Calculated properties

We ran r2SCAN on Pd12CaB4 [Im-3] and found that its unscreened plasma energy of free electrons is 2.91 eV, its plasmonic quality −ε1/ε2 at 633 nm is 0.20, its sunlight absorbed by an opaque piece is 44 %, its daylight through a 10 nm film is 28 % and its mean interband ε2 from 800 to 2500 nm is 33.
When Cr8O21 [P-1] is calculated with r2SCAN+U, the electrons per atom (filled shells, Cr 3d) is 3.9, the band centre from the valence band top (filled shells, Cr 3d) is -4.02 eV, the electrons per atom (filled shells, O 2p) is 4.6 and the band centre from the valence band top (filled shells, O 2p) is -3.06 eV.
When Ga4Pd6Ca [P-6m2] is calculated with r2SCAN, the states at the Fermi level per eV per atom of its element (Ca 3d) is 0.28, the states at the Fermi level per eV per atom of its element (Pd 4d) is 0.19, the states at the Fermi level per eV per atom of its element (Ga 4s) is 0.059 and the states at the Fermi level per eV per atom of its element (Ga 4p) is 0.33.
When Sc2IrCuIn4 [Amm2] is calculated with r2SCAN, the field gradient Vzz (Cu) is 2.49 ×10²¹ V/m², the field gradient's asymmetry (Cu) is 0.59, the quadrupole coupling size (Cu) is 13.3 MHz and the highest NQR line (Cu) is 7.00 MHz.
When PtC6N4H12Cl2 [P-1] is calculated with r2SCAN+rVV10, the mean Bader basin volume (Pt) is 22.2 Å³, the mean Bader basin volume (C) is 8.6 Å³, the mean Bader basin volume (N) is 14.3 Å³, the mean Bader basin volume (H) is 6.2 Å³ and the mean Bader basin volume (Cl) is 30.4 Å³.
When Sn2In2Se5 [C2/m] is calculated with r2SCAN+rVV10, the gap slope with pressure is -116 meV/GPa, the computed gap slope with log volume is 1.99 eV and the hydrostatic bulk modulus is 17.2 GPa.
When N2H7I [Pbcn] is calculated with r2SCAN+rVV10, the quadrupole coupling size (I) is 76.2 MHz and the highest NQR line (I) is 22.9 MHz.
We ran r2SCAN on Nb4Ru5Ir [P-1] and found that its states at the Fermi level per eV per atom of its element (Nb 4d) is 0.50, its states at the Fermi level per eV per atom of its element (Ru 4d) is 0.52 and its states at the Fermi level per eV per atom of its element (Ir 5d) is 0.38.
When Zn5Co2La [Immm] is calculated with r2SCAN, the interband ε2 (3 eV) is 10 and the interband ε2 (5 eV) is 7.0.
We ran r2SCAN+rVV10 on C9H20LiN3O2S [P-1] and found that its mean Bader charge (Li) is 0.90 e, its mean Bader charge (C) is 0.27 e, its mean Bader charge (O) is -1.42 e, its mean Bader charge (N) is -1.23 e, its mean Bader charge (H) is 0.03 e and its mean Bader charge (S) is 2.62 e.
We ran r2SCAN on Al2Au5Y [Immm] and found that its resistivity times mean free path along worst axis is 20.0 ×10⁻¹⁶ Ω m².
When Ni5Sc [P6/mmm] is calculated with r2SCAN, the mean Bader charge (Sc) is 1.67 e and the mean Bader charge (Ni) is -0.33 e.
When RhLaTe [P3m1] is calculated with r2SCAN, the volume is 25 Å³/atom.
We ran r2SCAN on Li2Mg2NiPtIn2 [P-4m2] and found that its unscreened plasma energy of free electrons is 6.72 eV, its least unscreened plasma energy over polarisations is 6.42 eV, its lowest plasmon is 12.76 eV, its plasmonic quality −ε1/ε2 at 633 nm is 0.76, its sunlight absorbed by an opaque piece is 30 % and its daylight through a 10 nm film is 43 %.
We ran r2SCAN+rVV10 on Bi2AuRb5 [R-3m] and found that its computed band gap is 0.7 eV.
When MnK2GeTe4 [I-42m] is calculated with r2SCAN+rVV10, the sizes of spin moments (with spin-orbit coupling, Mn) is 4.41 μB.